Computed values

formula; system; method; remark; shortest nonbonded distance from H of the adsorbed species to Sn of the substrate surface [angstrom]
RuCp2 adsorbed on hydroxylated rutile SnO2(110), with 4.7 terminal OH and 4.7 bridging OH per nm²; not dissociated, surface concentration 0.78E14 cm-2; r²SCAN+rVV10; the gap nearly closes, so it's sensitive to the cell and method; 3.23